formula & space group & functional & remark & magnetic moment per atom [μB per atom] \\
\hline
Li3Lu3Te2O12 & R3 & HSE06 & - & 0.00 \\
antiperovskite PbSr3O & Pm-3m & PBE & - & 0.00 \\
tantalum disilicide (TaSi2) & I4/mmm & r2SCAN & - & 0.00 \\
EuCl3 & P63/m & r2SCAN & - & 1.50 \\
BeClF & Cc & r²SCANh & - & 0.00 \\
PtPbO2 & Imma & HSE06 & - & 0.00 \\
Pb2RuH6 & Fm-3m & r²SCANh & - & 0.00 \\
HoB2C2 & P4/mbm & PBE & 4f moments left out & 0.00 \\
InCd2AgSe4 & I-4 & r²SCAN+rVV10 & - & 0.00 \\
cesium bismuth bromide (Cs3Bi2Br9) & P-3m1 & PBE & - & 0.00 \\
CuBi2TlTe4 & Cmc2_1 & r²SCAN+rVV10 & - & 0.00 \\
FeMnCu2S4 & I-42m & r2SCAN & - & 0.12 \\
ordered K1.6Na0.4S & I4/m & r2SCAN & - & 0.00 \\
ordered Sn0.75Ge1.25O3 & R3 & r2SCAN & - & 0.00 \\
NiNbB2 & Pnma & PBE & - & 0.00 \\
TcNa2F6 & P-3m1 & r2SCAN & - & 0.00 \\
CoRbO2 & P4/nmm & r²SCAN+U+rVV10 & - & 0.00 \\
Mg3Zr5Ni2Cd2 & F-43m & r2SCAN & - & 0.00 \\
rubidium manganese fluoride (RbMnF3) & P6_3/mmc & r²SCAN+U & - & 0.00 \\
ordered Sr0.5Ca0.5I2 & P2/m & r²SCAN+rVV10 & - & 0.00 \\
LiNdS2 & Cm & r2SCAN & 4f moments left out & 0.00 \\
rubidium auride (RbAu) & P6_3/mmc & PBE & - & 0.00 \\
ordered RuTe0.5Se1.5 & R-3 & r2SCAN & - & 0.00 \\
MnO4Se & P2_1/m & r2SCAN & - & 0.00 \\